First-principles data

PBEsol run on rutile TiO₂ with 3 Sc substituting for Ti and 1 Sc interstitial per 16 formula units, most stable of the configurations considered, sp. gr. P1, a ≤ b (ideal rutile axes), single domain at 0 K, cell fixed at its stress-free shape and volume (remark: the same calculation in r2SCAN+rVV10 missed its lab check; the rutile cell can't hold a distortion that may lower it; undoped rutile TiO2 comes out much too soft) finished: smallest eigenvalue of the static dielectric tensor = 32.1, intermediate principal static dielectric constant = 54.9, static dielectric constant εs (largest principal component) = 73.8
LDA run on PrAlO₃ with the perovskite structure, SG R3̄c, relaxed to stress = 0, apc ≤ bpc ≤ cpc, 1 domain, 0 K, const. strain finished: smallest eigenvalue of the static dielectric tensor = 20.0, intermediate principal static dielectric constant = 20.1, static dielectric constant εs (largest principal component) = 27.9
LDA run on (111) SrO/BaO superlattice in the rock-salt structure, 1/1 cation-layer stacking, stress-free R3̄m structure, apc ≤ bpc ≤ cpc, monodomain, fixed strain, T = 0 K (remark: not checked against measurements) finished: smallest eigenvalue of the static dielectric tensor = 32.5, intermediate principal static dielectric constant = 34.4, static dielectric constant εs (largest principal component) = 34.4
LDA run on LaAlO₃ with the perovskite structure, (001) film at +3% biaxial strain, space group Imma, pseudocubic axes a ≤ b, single domain at 0 K and fixed strain (remark: not checked against measurements) finished: smallest eigenvalue of the static dielectric tensor = 23.2, intermediate principal static dielectric constant = 28.6, static dielectric constant εs (largest principal component) = 39.9
LDA run on rutile TiO2 with 1 P for Ti and 1 N for O in 8 formula units, lowest arrangement found, stress-free, space group P1, the ideal rutile cell's axes a ≤ b, single domain at 0 K and fixed strain (remark: the same calculation in r2SCAN+rVV10 missed its lab check; the cell is polar, so this may be a frozen ferroelectric's response; undoped rutile TiO2 comes out much too soft) finished: smallest eigenvalue of the static dielectric tensor = 50.2, intermediate principal static dielectric constant = 65.5, static dielectric constant εs (largest principal component) = 79.0
r²SCAN+rVV10 with PBEsol's Born charges and ε∞ run on BaSnO₃ with the perovskite structure, (111) film biaxially strained by +2%, R3̄m structure, pseudo-cubic cell with a ≤ b ≤ c, single domain, clamped at constant strain, 0 K (remark: not checked against measurements; functionals give different space groups) finished: smallest eigenvalue of the static dielectric tensor = 18.7, intermediate principal static dielectric constant = 21.3, static dielectric constant εs (largest principal component) = 21.7
r²SCAN+rVV10 with PBEsol's Born charges and ε∞ run on rutile TiO₂ with 1 Y_Ti and 1 Li_i per 8-f.u. cell, most stable of the configurations considered, sp. gr. P1, a ≤ b (ideal rutile axes), single domain at 0 K, cell fixed at its stress-free shape and volume (remark: this method missed its lab check; the cell is polar, so this may be a frozen ferroelectric's response; undoped rutile TiO2 comes out much too soft) finished: smallest eigenvalue of the static dielectric tensor = 20.5, intermediate principal static dielectric constant = 68.1, static dielectric constant εs (largest principal component) = 77.0
LDA run on rutile TiO2 with 2 Y for Ti and 1 O vacancy in 8 formula units, lowest arrangement found, (110) film at 0% biaxial strain, space group Imm2, the ideal rutile cell's axes a ≤ b, single domain at 0 K and fixed strain (remark: the same calculation in r2SCAN+rVV10 missed its lab check; for one orientation of the dopants; undoped rutile TiO2 comes out much too soft) finished: smallest eigenvalue of the static dielectric tensor = 13.9, intermediate principal static dielectric constant = 39.6, static dielectric constant εs (largest principal component) = 43.8
r²SCAN+rVV10 with PBEsol's Born charges and ε∞ run on anatase TiO2 with 2 Ta for Ti and 2 N for O in 8 formula units, lowest arrangement found, stress-free, space group P2221, the ideal anatase cell's axes a ≤ b, single domain at 0 K and fixed strain (remark: this method missed its lab check) finished: smallest eigenvalue of the static dielectric tensor = 26.8, intermediate principal static dielectric constant = 57.1, static dielectric constant εs (largest principal component) = 61.7
PBEsol run on anatase TiO₂:Sr,H (1 Sr replacing Ti, 2 interstitial H, 8-formula-unit cell), lowest-energy configuration found, relaxed to zero stress, space group P2, parent anatase axes with a ≤ b, single domain at 0 K and constant strain (remark: the same calculation in r2SCAN+rVV10 missed its lab check) finished: smallest eigenvalue of the static dielectric tensor = 24.9, intermediate principal static dielectric constant = 34.5, static dielectric constant εs (largest principal component) = 39.2
r²SCAN+rVV10 with PBEsol's Born charges and ε∞ run on anatase TiO₂ supercell of 8 formula units with 1 Pb and 2 Ta substituting for Ti, lowest-energy configuration found, relaxed to zero stress, space group P2, parent anatase axes with a ≤ b, single domain at 0 K and constant strain (remark: this method missed its lab check; functionals disagree on how polar it is) finished: smallest eigenvalue of the static dielectric tensor = 22.6, intermediate principal static dielectric constant = 36.8, static dielectric constant εs (largest principal component) = 45.1
r²SCAN+rVV10 with PBEsol's Born charges and ε∞ run on SmScO₃ with the perovskite structure, fully relaxed Pnma, axes apc ≤ bpc ≤ cpc, single-domain response at 0 K and constant strain finished: smallest eigenvalue of the static dielectric tensor = 21.7, intermediate principal static dielectric constant = 24.8, static dielectric constant εs (largest principal component) = 25.4
PBEsol run on rutile TiO₂ with 2 Ga_Ti and 1 V_O per 8-f.u. cell, lowest-energy site configuration examined, film of (110) orientation biaxially strained to +2%, P1 space group, axes as in ideal rutile with b ≥ a, single domain at 0 K with the cell held fixed (remark: the same calculation in r2SCAN+rVV10 missed its lab check; for one orientation of the dopants; the cell is polar, so this may be a frozen ferroelectric's response; undoped rutile TiO2 comes out much too soft) finished: smallest eigenvalue of the static dielectric tensor = 38.6, intermediate principal static dielectric constant = 62.9, static dielectric constant εs (largest principal component) = 75.7
PBEsol run on perovskite SrTiO₃:Al,Ta (1 Al_Ti + 1 Ta_Ti per 8 f.u.), minimum-energy configuration among those sampled, fully optimized, Pm symmetry, a ≤ b ≤ c in pseudocubic notation, monodomain, clamped-cell response at 0 K (remark: the same calculation in r2SCAN+rVV10 missed its lab check; a very soft mode makes the permittivity uncertain along one axis; functionals disagree over twofold along one direction; the cell is polar, so this may be a frozen ferroelectric's response; omits the quantum motion that keeps real SrTiO3 non-polar) finished: smallest eigenvalue of the static dielectric tensor = 90.4, intermediate principal static dielectric constant = 103, static dielectric constant εs (largest principal component) = 490
PBEsol run on CaZrO₃ with the perovskite structure, (111) film biaxially strained by 0%, P21/c structure, pseudo-cubic cell with a ≤ b ≤ c, single domain, clamped at constant strain, 0 K (remark: not checked against measurements) finished: smallest eigenvalue of the static dielectric tensor = 33.0, intermediate principal static dielectric constant = 36.7, static dielectric constant εs (largest principal component) = 64.4
PBEsol run on (001)-oriented anatase TiO₂/ZrO₂ superlattice, 3 and 1 cation planes in turn, stress-free, space group C2, the ideal anatase cell's axes a ≤ b, single domain at 0 K and fixed strain (remark: the same calculation in r2SCAN+rVV10 missed its lab check; the cell is polar, so this may be a frozen ferroelectric's response) finished: smallest eigenvalue of the static dielectric tensor = 22.4, intermediate principal static dielectric constant = 59.7, static dielectric constant εs (largest principal component) = 69.6
LDA run on rutile TiO2 with 1 Al for Ti and 1 V for Ti in 16 formula units, lowest arrangement found, stress-free, space group Cm, the ideal rutile cell's axes a ≤ b, single domain at 0 K and fixed strain (remark: the same calculation in r2SCAN+rVV10 missed its lab check; the cell is polar, so this may be a frozen ferroelectric's response; undoped rutile TiO2 comes out much too soft) finished: smallest eigenvalue of the static dielectric tensor = 117, intermediate principal static dielectric constant = 142, static dielectric constant εs (largest principal component) = 194
LDA run on rutile TiO2 with 1 Mg for Ti and 2 F for O in 16 formula units, lowest arrangement found, stress-free, space group C2/m, the ideal rutile cell's axes a ≤ b, single domain at 0 K and fixed strain (remark: the same calculation in r2SCAN+rVV10 missed its lab check; functionals disagree over twofold along one direction; functionals disagree on whether it's polar; the soft mode is very sensitive to the pseudopotentials; undoped rutile TiO2 comes out much too soft) finished: smallest eigenvalue of the static dielectric tensor = 135, intermediate principal static dielectric constant = 142, static dielectric constant εs (largest principal component) = 292
r²SCAN+rVV10 with PBEsol's Born charges and ε∞ run on perovskite SrHfO₃ with 1 Ga substituting for Hf and 1 H interstitial per 8 formula units, most favorable arrangement found, cell and ions relaxed, space group P1, pseudo-cubic axes with a ≤ b ≤ c, monodomain fixed-strain response at 0 K (remark: this method missed its lab check) finished: smallest eigenvalue of the static dielectric tensor = 23.0, intermediate principal static dielectric constant = 25.4, static dielectric constant εs (largest principal component) = 31.5
LDA run on rutile TiO₂ with 2 Al_Ti and 1 V_O per 8-f.u. cell, most stable of the arrangements considered, (100) epilayer, -1% equibiaxial strain, symmetry P1, directions of the ideal rutile lattice, one domain at 0 K, strain held constant (remark: the same calculation in r2SCAN+rVV10 missed its lab check; undoped rutile TiO2 comes out much too soft) finished: smallest eigenvalue of the static dielectric tensor = 26.9, intermediate principal static dielectric constant = 36.8, static dielectric constant εs (largest principal component) = 60.0
r²SCAN+rVV10 with PBEsol's Born charges and ε∞ run on B1 MgO with 8 substitutional Be on the Mg sublattice per 16-formula-unit supercell, most favorable arrangement found, cell and ions relaxed, space group P1, pseudo-cubic axes with a ≤ b ≤ c, monodomain fixed-strain response at 0 K (remark: this method missed its lab check; the rock-salt cell is probably only metastable; the rock-salt cell is far from its ideal form; r2SCAN+rVV10 misses the rise in permittivity seen in real (Be,Mg)O films) finished: smallest eigenvalue of the static dielectric tensor = 8.80, intermediate principal static dielectric constant = 9.21, static dielectric constant εs (largest principal component) = 12.3
PBEsol run on Ruddlesden-Popper Sr₃Ti₂O₇ supercell (2 f.u.) containing 2 La on the Sr sublattice and 2 Sc on the Ti sublattice, lowest arrangement found, stress-free, space group P-1, the ideal Ruddlesden-Popper cell's axes a ≤ b, single domain at 0 K and fixed strain (remark: the same calculation in r2SCAN+rVV10 missed its lab check) finished: smallest eigenvalue of the static dielectric tensor = 29.0, intermediate principal static dielectric constant = 33.6, static dielectric constant εs (largest principal component) = 43.3
LDA run on RP-phase Sr₃Ti₂O₇, film orientation: (001), biaxial strain: +0.5%, SG: I4/mmm, axes: ideal RP cell, a ≤ b, T: 0 K, single domain, constant strain (remark: the same calculation in r2SCAN+rVV10 missed its lab check) finished: smallest eigenvalue of the static dielectric tensor = 25.9, intermediate principal static dielectric constant = 179, static dielectric constant εs (largest principal component) = 184
r²SCAN+rVV10 with PBEsol's Born charges and ε∞ run on TiO₂ in the rutile structure with Ti partially replaced by Al and Ta (1 and 1, respectively, in 8 formula units), (101) film commensurately strained to a SnO₂ substrate, minimum-energy configuration among those examined, P1, ideal rutile crystal axes, single domain, 0 K, all strains held constant (remark: this method missed its lab check; a very soft mode makes the permittivity uncertain normal to the film; for one orientation of the dopants; the cell is polar, so this may be a frozen ferroelectric's response; undoped rutile TiO2 comes out much too soft) finished: smallest eigenvalue of the static dielectric tensor = 69.2, intermediate principal static dielectric constant = 132, static dielectric constant εs (largest principal component) = 196
r²SCAN+rVV10 with PBEsol's Born charges and ε∞ run on V/N co-substituted rutile TiO₂ (2 Ti-site V and 2 O-site N per 8 f.u.), most stable of the configurations considered, sp. gr. P1, a ≤ b (ideal rutile axes), single domain at 0 K, cell fixed at its stress-free shape and volume (remark: this method missed its lab check; the cell is polar, so this may be a frozen ferroelectric's response; undoped rutile TiO2 comes out much too soft) finished: smallest eigenvalue of the static dielectric tensor = 72.0, intermediate principal static dielectric constant = 82.7, static dielectric constant εs (largest principal component) = 109
PBEsol run on rutile cell of 8 TiO₂ formula units in which silicon replaces 1 of the titanium atoms, commensurately strained (110) film on IrO₂, single Cm domain at 0 K, indexed on the ideal rutile cell with a ≤ b, fixed-strain boundary conditions (remark: the same calculation in r2SCAN+rVV10 missed its lab check; for one orientation of the dopants; the cell is polar, so this may be a frozen ferroelectric's response; undoped rutile TiO2 comes out much too soft) finished: smallest eigenvalue of the static dielectric tensor = 42.5, intermediate principal static dielectric constant = 57.0, static dielectric constant εs (largest principal component) = 61.5
PBEsol run on perovskite SrTiO₃:La,Li (1 La_Sr + 1 Li_Sr per 4 f.u.), most stable configuration found, fully relaxed cell, monoclinic Cm, pseudocubic a ≤ b ≤ c, monodomain, constant strain, T = 0 K (remark: the same calculation in r2SCAN+rVV10 missed its lab check; the cell is polar, so this may be a frozen ferroelectric's response; omits the quantum motion that keeps real SrTiO3 non-polar) finished: smallest eigenvalue of the static dielectric tensor = 35.0, intermediate principal static dielectric constant = 58.7, static dielectric constant εs (largest principal component) = 89.4
r²SCAN+rVV10 with PBEsol's Born charges and ε∞ run on anatase TiO₂ supercell of 8 formula units with 1 Ba and 2 Ta substituting for Ti, lowest-energy configuration found, relaxed to zero stress, space group P2, parent anatase axes with a ≤ b, single domain at 0 K and constant strain (remark: this method missed its lab check) finished: smallest eigenvalue of the static dielectric tensor = 19.5, intermediate principal static dielectric constant = 30.7, static dielectric constant εs (largest principal component) = 42.1
LDA run on B1 MgO with 2 substitutional Be on the Mg sublattice per 16-formula-unit supercell, one quasi-random cell, (111) film at -2% biaxial strain, space group P1, pseudocubic axes a ≤ b ≤ c, single domain at 0 K and fixed strain (remark: the same calculation in r2SCAN+rVV10 missed its lab check; r2SCAN+rVV10 misses the rise in permittivity seen in real (Be,Mg)O films) finished: smallest eigenvalue of the static dielectric tensor = 9.01, intermediate principal static dielectric constant = 10.2, static dielectric constant εs (largest principal component) = 10.6
LDA run on lanthanum-doped TiO₂ anatase (2 La in place of titanium and 1 vacant oxygen site in 16 formula units), lowest arrangement found, stress-free, space group Pm, the ideal anatase cell's axes a ≤ b, single domain at 0 K and fixed strain (remark: the same calculation in r2SCAN+rVV10 missed its lab check; the anatase cell is partly reconstructed; functionals give different space groups; the cell is polar, so this may be a frozen ferroelectric's response) finished: smallest eigenvalue of the static dielectric tensor = 23.9, intermediate principal static dielectric constant = 37.1, static dielectric constant εs (largest principal component) = 88.3
PBEsol run on anatase TiO2 with 3 Zr for Ti in 8 formula units, one quasi-random cell, stress-free, space group P2, the ideal anatase cell's axes a ≤ b, single domain at 0 K and fixed strain (remark: the same calculation in r2SCAN+rVV10 missed its lab check; a very soft mode makes the permittivity uncertain along one axis; the cell is polar, so this may be a frozen ferroelectric's response) finished: smallest eigenvalue of the static dielectric tensor = 23.8, intermediate principal static dielectric constant = 66.8, static dielectric constant εs (largest principal component) = 162
LDA run on rutile TiO₂ with 2 Al_Ti and 1 V_O per 8-f.u. cell, (101) film commensurately strained to a MoO₂ substrate, minimum-energy configuration among those examined, P1, ideal rutile crystal axes, single domain, 0 K, all strains held constant (remark: the same calculation in r2SCAN+rVV10 missed its lab check; the cell is polar, so this may be a frozen ferroelectric's response; undoped rutile TiO2 comes out much too soft) finished: smallest eigenvalue of the static dielectric tensor = 18.8, intermediate principal static dielectric constant = 39.7, static dielectric constant εs (largest principal component) = 112